First-principles data

Formula & Space group & Case & Theory & Elastic strain energy [meV atom⁻¹] & Mean biaxial stress (tension positive) [GPa] \\
\hline
Ge3Si3N8 & P-6 & -1.5% biaxial strain in the (0001) plane & PET-OMat-S+D3(BJ) (machine-learned potential) & 7.259 & -6.858 \\